First-principles data

Calculations on a neutral S vacancy (site 3 of 6) in MoVS3Se [P3m1] (36-atom cell, from the pure elements) with r²SCAN+rVV10 (remark: doubtful: it includes the strain energy of another functional's geometry) yield a formation enthalpy of 2.0 eV.
Calculations on orthorhombic Mo3B4 (molybdenum boride) [Immm] with HSE12s yield an electronic density of states near the Fermi level (within about 0.4 eV) of 0.347 states/eV per atom.